Calculated properties

Within DFT-r2SCAN, the point defect P_C in rhombohedral graphite (C) (1-in-50 replacement) (remark: doubtful) is found to have a M_tot per cell of 0.481 Bohr magnetons and a largest local magnetic moment (spin contribution) of 0.042 Bohr magnetons.
Within MACE-MPA-0 (machine-learned potential), the point defect P_N (site 1 of 3) in hexagonal CN5Nb4Ta2 (#187) (1-in-20 replacement) is found to have a substitution energy of 2.52 eV.
The point defect Al_In in monoclinic InNa5S4 (#11) (1-in-4 replacement) was studied in MACE-MPA-0 (machine-learned potential), where its substitution energy equals -1.40 eV.
Within rev-vdW-DF2, the (100) surface of MoPd3 (I4/mmm) (7.7 Å film) is found to have a vacuum work function of 5.21 eV.
The point defect Co_Fe in cubic FeIrV6 (#200) (1-in-4 replacement) was studied in DFT (LDA) (remark: doubtful: it includes the strain energy of another functional's geometry), where its substitution energy equals 0.06 eV.
Cu2SiO3 (Cmc21) was studied in LAK (remark: doubtful: it includes the strain energy of another functional's geometry), where its ΔEf equals -1.75 eV per atom.
The point defect Hg_Zn^0 in rhombohedral Hg2MgTe4Zn (#160) (supercell of 32 atoms) was studied in DFT-r2SCAN, where its average outward displacement of the defect's nearest neighbors equals 0.133 Å and its largest displacement magnitude among host-lattice atoms equals 0.135 Å.
A slab model of the (001) surface of BaMgS2 (around 9 Å in thickness, indices relative to the ordered structure's axes, outermost Ba exchanged for Ca) was studied in DFT-HSE06, where its CBM depth below vacuum equals 2.43 eV.
Within HISS, V substituting for Mn in θ-MnN (I4/mmm) (1 in 16) is found to have a density of states within about 0.4 eV of the Fermi energy of 0.168 states/eV per atom, a spin polarisation in the vicinity of the Fermi level of 18.07 % and a largest local magnetic moment (spin contribution) of 3.966 Bohr magnetons.
Within PBE0, the point defect Pd_V in zircon-type LuO4V (1-in-6 replacement) (remark: doubtful) is found to have a theoretical largest Eg near the Fermi energy of 2.755 eV. As measured, undoped LuO4V (I41/amd) has a band gap of 3.8 eV (single crystal).
Within DFT-PBEsol, the point defect Mg_Ge^0 (8-fold site) in tetragonal BaGe3Mg4 (#123) (supercell of 32 atoms) is found to have a density of states within about 0.4 eV of the Fermi energy of 0.247 states/eV per atom.
hexagonal Co3Ni (#194) was studied in PET-OMat-S (machine-learned potential), where its V/N equals 10.8 Å³ per atom.
Within DFT-HSE06, rhombohedral BiO3Y (#161) is found to have a unit-cell parameter a of 6.055 Å and a unit-cell edge length c of 15.20 Å.
Within r²SCAN+SOC, an orthorhombic AgScSe2(010) slab (#19) (9.8 Å thin film) is found to have a VBM depth below vacuum of 5.89 eV.
GaAl5As3Sb3 (Pm) was studied in DD-r²SCANH, where its theoretical largest Eg near the Fermi energy equals 1.560 eV and its theoretical ε(lowest unoccupied) − ε(highest occupied) equals 1.560 eV.
A sheet of InGaSe2 (P3m1) (3 layers) was studied in DFT (LDA), where its conduction-band effective mass equals 0.13 m_e.
Within DFT-r2SCAN, the point defect Co_Pt in cubic Cu3Pt (#221) (1-in-8 replacement) (remark: doubtful) is found to have a M_tot per cell of 1.944 Bohr magnetons.
orthorhombic CrGaSe3 (#36) was studied in vdW-DF2, where its ΔEf equals -0.54 eV per atom.
Within DFT-PBEsol, the (001) surface of IrCo6Ni5 (Immm) (10.4 Å film) is found to have a density of states within about 0.2 eV of the Fermi energy of 1.420 states/eV per atom, a spin polarisation in the vicinity of the Fermi level of -54.48 % and a largest local magnetic moment (spin contribution) of 1.911 Bohr magnetons.
a trigonal Al2MoTi3(10-10) slab (#164) (3.9 Å thin film) was studied in DFT-HSE06, where its theoretical energy gap equals 0.00 eV.
Within HISS, a tetragonal NiPRh(100) slab (#129) (3.5 Å thin film) (remark: doubtful) is found to have a CBM depth below vacuum of 4.97 eV.
a monoclinic Cl6In2Zr(001) slab (#12) (11.5 Å thin film) was studied in DFT-HSE06, where its theoretical energy gap equals 3.39 eV.
Within PET-OMat-S (machine-learned potential), monoclinic S2Sb5Se5 (#12) (remark: without LO-TO splitting) is found to have a highest Γ-point phonon frequency of 231 cm^-1.
Within WC, the (101) surface of Ca3Mg4 (I4/mmm) (11.1 Å film) (remark: doubtful) is found to have a density of states within about 0.2 eV of the Fermi energy of 0.744 states/eV per atom.